Calculated properties

Calculations on gaseous Nb(NtBu) (name: (tert-butylimido)niobium) with ωB97M-V//ωB97X-D3(BJ) yield a Nb 5s share of the orbital emptied by vertical ionization of 77 %, a Nb 4d share of the orbital emptied by vertical ionization of 18 % and a root-mean-square radius of the orbital emptied by vertical ionization of 2.0 Å. Calculations on gaseous Nb(NEt2) (name: (diethylamido)niobium) with ωB97M-V//ωB97X-D3(BJ) yield a Nb 5s share of the orbital emptied by vertical ionization of 68 %, a Nb 4d share of the orbital emptied by vertical ionization of 26 % and a root-mean-square radius of the orbital emptied by vertical ionization of 1.9 Å. With ωB97M-V//ωB97X-D3(BJ), we obtain for gaseous NbFCl (name: chlorofluoroniobium) a Nb 5s share of the orbital emptied by vertical ionization of 48 %, a Nb 4d share of the orbital emptied by vertical ionization of 42 %, a share of the orbital emptied by vertical ionization that lies outside the free atoms' occupied shells of 6 % and a root-mean-square radius of the orbital emptied by vertical ionization of 1.6 Å. Calculations on gaseous Nb(OH)2 (name: dihydroxoniobium) with ωB97M-V//ωB97X-D3(BJ) yield a Nb 5s share of the orbital emptied by vertical ionization of 56 %, a Nb 4d share of the orbital emptied by vertical ionization of 38 % and a root-mean-square radius of the orbital emptied by vertical ionization of 1.8 Å. With ωB97M-V//ωB97X-D3(BJ), we obtain for gaseous NbMe (name: methylniobium) a Nb 5s share of the orbital emptied by vertical ionization of 64 %, a Nb 4d share of the orbital emptied by vertical ionization of 31 % and a root-mean-square radius of the orbital emptied by vertical ionization of 1.9 Å.